Simulation summary

With r2SCAN, we obtain for CrMg2N3 (space group #36) a Mg RMS displacement per axis at 298 K of 0.082 Å, a Cr RMS displacement per axis at 298 K of 0.059 Å and a N RMS displacement per axis at 298 K of 0.076 Å.

With r2SCAN, we obtain for Ca4As2S (space group #122) a Ca–S nearest-neighbor distance of 2.89 Å and a Ca–As nearest-neighbor distance of 2.91 Å.

Calculations on electrons in the conduction band of Sn3TeSeS (space group #11) with r²SCAN + SOC (remark: The undoped crystal's own electrons and holes change the coefficient by 10 μV/K or more up to 10¹⁸ per cm³ at 600 K and up to 10¹⁹ at 900 K, and the second set's often at heavier doping and lower temperature too. Those values hang on the gap, and on giving electrons and holes the same relaxation time. r2SCAN usually makes a gap too narrow. HSE06 gives these bands a gap of 0.54 eV) yield a S (600 K, doping 1e+18 cm⁻³) of -268 uV/K, a S (600 K, doping 1e+19 cm⁻³) of -237 uV/K and a S (600 K, doping 1e+20 cm⁻³) of -93 uV/K.

With r2SCAN, we obtain for pyrite-type copper ditelluride a resistivity ρ at 300 K of 72.0 uOhm cm.

With HSE06 + SOC, we obtain for electrons in the conduction band of Bi2MgCaBa (space group #36) a S (300 K, doping 1e+18 cm⁻³) of -226 uV/K, a S (300 K, doping 1e+19 cm⁻³) of -182 uV/K and a S (300 K, doping 1e+20 cm⁻³) of -54 uV/K.

With r2SCAN, we obtain for SrNiGe2 (space group Cmcm) a (1/ρ)(dρ/dT) at 300 K of 0.35 % per K, a 77 K resistivity of 4.8 uOhm cm, a lowest 8 nm nanowire resistivity among the three axes at 300 K of 30 uOhm cm, a current-weighted MFP at 300 K of 5.4 nm, a Drude scattering time τ at 300 K of 8.7 fs and an electronic thermal conductivity κe at 300 K estimated using the Wiedemann-Franz law of 27 W/mK.

With r²SCAN + SOC, we obtain for silver bismuth disulfide (space group #166) (remark: The undoped crystal's own electrons and holes change the coefficient by 10 μV/K or more up to 10¹⁹ per cm³ at 600 K and up to 10²⁰ at 900 K, and the second set's often at heavier doping and lower temperature too. Those values hang on the gap, and on giving electrons and holes the same relaxation time. r2SCAN usually makes a gap too narrow. HSE06 gives these bands a gap of 0.67 eV) an a-axis Seebeck coefficient αa (undoped, T = 300 K) of -84 uV/K, an a-axis Seebeck coefficient αa (undoped, T = 600 K) of 24 uV/K, an a-axis Seebeck coefficient αa (undoped, T = 900 K) of 70 uV/K, a thermoelectric power of the undoped crystal parallel to the c axis at 300 K of 751 uV/K, a thermoelectric power of the undoped crystal parallel to the c axis at 600 K of 564 uV/K and a thermoelectric power of the undoped crystal parallel to the c axis at 900 K of 450 uV/K.

Calculations on AgSiF6 (space group P-1) (at 300 K) with r2SCAN yield a frequency at 50% cumulative lattice thermal conductivity for 100 nm grains of 58 cm^-1 and a frequency at 90% cumulative lattice thermal conductivity for 100 nm grains of 361 cm^-1.

With r²SCAN+rVV10, we obtain for PdTl2Cl6 (space group #225) an ω_max of 353 cm^-1, a highest LO phonon frequency at Γ of 351 cm^-1, an arithmetic mean of the phonon frequencies of 148 cm^-1, a Debye temp. (from avg. phonon frequency) of 284 K, a largest phonon DOS gap of 92 cm^-1 and a zero-point energy correction of 27.5 meV per atom.

With HSE06 + SOC, we obtain for electrons in the conduction band of orthorhombic cobalt diantimonide a maximum PF/τ at 300 K of 0.016 ×10¹⁰ W/(m K² s), a maximum PF/τ at 600 K of 0.20 ×10¹⁰ W/(m K² s) and a maximum PF/τ at 900 K of 0.88 ×10¹⁰ W/(m K² s).

Calculations on FeBiSe (space group #61) (T = 300 K) with r2SCAN (remark: metallic, and in good metals electrons carry most of the heat; the lattice part leaves out scattering by electrons, so may be too high) yield a lattice heat conductivity of 2.2 W/mK, a lattice thermal conductivity κl in the absence of isotopic disorder of 2.3 W/mK, a lattice thermal conductivity κL for 100 nm grains of 1.5 W/mK, a lattice thermal diffusivity of 1.3 mm²/s, a volumetric specific heat at constant volume of 1.78 MJ/(m³ K) and an anharmonic phonon linewidth as a percentage of phonon frequency (weighted by heat capacity) of 1.8.

Calculations on positive charge carriers (holes) in CdSbP (space group #5) with r²SCAN + SOC (remark: The undoped crystal's own electrons and holes change the coefficient by 10 μV/K or more up to 10¹⁸ per cm³ at 600 K and up to 10¹⁹ at 900 K, and the second set's often at heavier doping and lower temperature too. Those values hang on the gap, and on giving electrons and holes the same relaxation time. r2SCAN usually makes a gap too narrow. HSE06 gives these bands a gap of 0.69 eV) yield a maximum PF/τ at 300 K of 16 ×10¹⁰ W/(m K² s), a maximum PF/τ at 600 K of 43 ×10¹⁰ W/(m K² s) and a maximum PF/τ at 900 K of 67 ×10¹⁰ W/(m K² s).

With r2SCAN, we obtain for AgScHfS4 (space group Imma) (at 300 K) an intragrain lattice thermal conductivity along a for a grain size of 100 nm of 1.9 W/mK, a lattice contribution to the thermal conductivity along b within one grain of size 100 nm of 1.8 W/mK and a lattice thermal conductivity κL of an individual 100 nm crystallite along the c axis of 1.4 W/mK.

With r2SCAN, we obtain for Al2BiS4 (space group #126) (T = 300 K) a median phonon MFP for thermal transport of 69 nm, a median phonon group velocity (heat-carrying modes) of 2.1 km/s and a median τ of heat-carrying phonons of 40 ps.

Calculations on positive charge carriers (holes) in InZn3CuS5 (space group #1) with HSE06 + SOC yield a S (900 K, doping 1e+18 cm⁻³) of 727 uV/K, a S (900 K, doping 1e+19 cm⁻³) of 529 uV/K, a S (900 K, doping 1e+20 cm⁻³) of 333 uV/K and a S (900 K, doping 1e+21 cm⁻³) of 150 uV/K.

Calculations on Mo2ScBi3O12 (space group #15) with r2SCAN yield a static εr of 25.1.

Calculations on silver aluminum disulfide (space group #166) with r2SCAN (remark: without LO-TO splitting) yield a highest Γ-point phonon frequency of 463 cm^-1.

Calculations on β-TeO2 (space group Pbca) with r²SCAN+rVV10 yield an axial strain εa (%) at a volume strain of 1% of 0.61, a percentage b-axis strain at 1% volumetric strain of 0.02 and a percentage change in lattice constant c for a volume change of 1% of 0.37.

With r2SCAN, we obtain for CaSrO2 (space group #166) (T = 600 K) a lattice heat conductivity of 4.0 W/mK, a lattice thermal conductivity κl in the absence of isotopic disorder of 4.0 W/mK, a lattice thermal conductivity κL for 100 nm grains of 3.2 W/mK, a lattice thermal diffusivity of 1.6 mm²/s, a volumetric specific heat at constant volume of 2.59 MJ/(m³ K) and an anharmonic phonon linewidth as a percentage of phonon frequency (weighted by heat capacity) of 5.8.

Calculations on electrons in the conduction band of Se2S (space group #5) with HSE06 + SOC yield a maximum PF/τ at 300 K of 11 ×10¹⁰ W/(m K² s), a maximum PF/τ at 600 K of 38 ×10¹⁰ W/(m K² s) and a maximum PF/τ at 900 K of 67 ×10¹⁰ W/(m K² s).

With r2SCAN, we obtain for Ga2CuNb (space group #123) a Nb RMS displacement per axis at 0 K of 0.033 Å, a Cu RMS displacement per axis at 0 K of 0.046 Å and a Ga RMS displacement per axis at 0 K of 0.040 Å.

Calculations on electrons in the conduction band of CdCu2O4 (space group #88) with r²SCAN + SOC (remark: The undoped crystal's own electrons and holes change the coefficient by 10 μV/K or more up to 10¹⁹ per cm³ at 600 K and up to 10²⁰ at 900 K, and the second set's often at heavier doping and lower temperature too. Those values hang on the gap, and on giving electrons and holes the same relaxation time. r2SCAN usually makes a gap too narrow. HSE06 gives these bands a gap of 1.76 eV) yield a S (600 K, doping 1e+18 cm⁻³) of -399 uV/K, a S (600 K, doping 1e+19 cm⁻³) of -487 uV/K, a S (600 K, doping 1e+20 cm⁻³) of -303 uV/K and a S (600 K, doping 1e+21 cm⁻³) of -117 uV/K.

With r²SCAN + SOC, we obtain for positive charge carriers (holes) in AlInZn3O6 (space group #160) a S (600 K, doping 1e+18 cm⁻³) of 698 uV/K, a S (600 K, doping 1e+19 cm⁻³) of 500 uV/K, a S (600 K, doping 1e+20 cm⁻³) of 302 uV/K and a S (600 K, doping 1e+21 cm⁻³) of 113 uV/K.

Calculations on zinc disulfate (space group #2) with r2SCAN yield a Zn RMS displacement per axis at 0 K of 0.045 Å, a S RMS displacement per axis at 0 K of 0.044 Å and an O RMS displacement per axis at 0 K of 0.064 Å.

With HSE06, we obtain for the As 3d5/2 level in alpha-arsenic(III) telluride a core-level-to-VBM binding energy difference of 41.11 eV.

With r²SCAN + SOC, we obtain for electrons in the conduction band of TiBa3S5 (space group #140) a S (900 K, doping 1e+18 cm⁻³) of -739 uV/K, a S (900 K, doping 1e+19 cm⁻³) of -541 uV/K, a S (900 K, doping 1e+20 cm⁻³) of -342 uV/K and a S (900 K, doping 1e+21 cm⁻³) of -141 uV/K.

Calculations on Au2BaSiTe4 (space group #23) (T = 300 K) with r²SCAN+rVV10 yield a median vg of heat-carrying phonons along the direction of lowest κ of 0.71 km/s and a median relaxation time of heat-carrying phonons along the lowest-κ direction of 6.1 ps.

With r²SCAN and r²SCAN+rVV10, we obtain for kalicinite (potassium hydrogen carbonate) a highest longitudinal-optic (LO) polar mode frequency of 3003 cm^-1.

Calculations on Na4Ga3Ge3O12Br (space group P-43n) with r2SCAN yield a vibrational contribution to the free energy at 50 K of 66 meV per atom, a vibrational contribution to the free energy at 100 K of 63 meV per atom, a vibrational contribution to the free energy at 200 K of 52 meV per atom, a vibrational contribution to the free energy at 298 K of 32 meV per atom, a vibrational contribution to the free energy at 600 K of -64 meV per atom and a vibrational contribution to the free energy at 1000 K of -246 meV per atom.

Calculations on Mn2SrBa4O9 (space group #150) with r²SCAN+U and HSE06 (remark: signs depend on the cell's orientation) yield a piezoelectric constant e11 of 0.15 C/m² and a piezoelectric constant e14 of 0.01 C/m².

With r2SCAN, we obtain for holmium titanate (space group #227) a dimensionless Fröhlich coupling strength for electrons of 2.48, an electron polaron binding energy Ep of 203 meV, an electron-polaron mass m_pol of 1.8 m0 and an average LO phonon energy of 79 meV.

With r2SCAN, we obtain for Ir2MgO6 (space group #136) a Mg RMS displacement per axis at 0 K of 0.047 Å, an Ir RMS displacement per axis at 0 K of 0.024 Å and an O RMS displacement per axis at 0 K of 0.050 Å.